| Formula | Functional | Remark | E<sub>sub</sub> (Cl from HCl(g) − ½ H<sub>2</sub>(g), Ni to FM bulk Ni) [eV] | Segregation energy relative to the equivalent site 4.2 Å below the surface (negative if this site is favored) [eV] |
|---|---|---|---|---|
| Cl in place of one Ni atom 2.1 Å below the Al/Ni-terminated NiAl(110) surface | RPBE on rescaled rev-vdW-DF2 geometries | the same calculation in rev-vdW-DF2 missed its lab check on pure metals | 4.04 | -0.54 |